First-principles data

Within DFT-r2SCAN, B2 AgSc is found to have a magnetic moment per atom of 0.00 μB per atom.
Within DFT-HSE06, CdTiB2O6 (R-3) is found to have a magnetic moment per atom of 0.00 μB per atom.
Cd2Na (P6/mmm) was studied in r²SCAN+rVV10, where its magnetic moment per atom equals 0.00 μB per atom.
AgCuCdSiTe4 (I-4) was studied in DFT-HSE06, where its magnetic moment per atom equals 0.00 μB per atom.